We ran r²SCAN on HSE06 geometries on V_Al in alpha-alumina (charge +3, spin 2, about C1 symmetry, nucleus: O with 3 Al at 1.88 to 1.96 Å, with the most spin, mean of 3 alike) (remark: a lower, rearranged state exists; the state is in doubt; the ground state is unsure) and found that its quadrupole coupling eQVzz/h of ¹⁷O is -11.3 MHz and its net spin on the atom (in its Voronoi cell) is 0.728 electrons.
When the conversion of adsorbed H2O and adsorbed chlorine into adsorbed HCl and adsorbed OH on Al/Rh-terminated RhAl(110) is calculated with r²SCAN+rVV10//rev-vdW-DF2 (remark: not checked against measurements), the reaction energy (each species adsorbed separately) is 1.00 eV.